Q: What does r2SCAN give for MgGeZn3O5 (Imm2)?
A: The average volume per atom is 12.6 A^3/atom.

Task: estimate the r2SCAN result for triclinic ordered Zn0.75Cd0.25S0.25Se0.5Te0.25 (P1).
Answer: average volume per atom 24.7 A^3/atom